Simulation summary

r²SCAN run on La2Rh5B4(1 1 1) surface (Fmmm), terminated by La over B finished: workfunction = 2.7 eV
r2SCAN+rVV10 run on Ba2TeSe5(1 1 0) surface (Cm), terminated by BaSe2 over Te finished: workfunction = 4.3 eV
r²SCAN run on Mg2Ni3P(0001) surface (R-3m), terminated by Mg over 3 Ni finished: workfunction = 3.1 eV
r²SCAN run on Ag4CuF5(3 1 0) surface (I4/m), terminated by F over F and Ag finished: workfunction = 5.5 eV
r²SCAN run on NbO2(1 1 0) surface (I4_1/a), terminated by O over O and Nb finished: workfunction = 3.8 eV
r²SCAN run on La6Ni6P17(1 1 0) surface (I-43m), terminated by 2 P over 2 Ni finished: workfunction = 4.1 eV
r²SCAN run on Al8Ge(1 1 0) surface (I4/mmm), terminated by Al2Ge over 3 Al finished: workfunction = 4.4 eV
r2SCAN+rVV10 run on Ca3Au2Bi2(0 1 0) surface (Cmmm), terminated by Bi over Ca finished: workfunction = 4.3 eV
r²SCAN run on beta-V3S(0 0 1) surface, terminated by 2 V over VS finished: workfunction = 3.9 eV
r²SCAN run on half-Heusler TmNiBi(1 1 0) surface, terminated by TmNiBi over TmNiBi finished: workfunction = 3.6 eV
r²SCAN run on B82-Zr2Al (P63/mmc), (11-20) surface, ending in Zr2Al over Zr2Al finished: workfunction = 4.1 eV
r²SCAN run on Ba2Pd4AgSb3(0 0 1) surface (P-4m2), terminated by half a layer of Ba over Pd finished: workfunction = 1.8 eV